Simulation summary

crystal & symmetry & method & mixing enthalpy (reference states: Mo and W, both in space group Im-3m) [meV atom⁻¹] \\
\hline
cubic ordered Mo0.75W0.25 & Fm-3m & EAM (force field) & 1.707 \\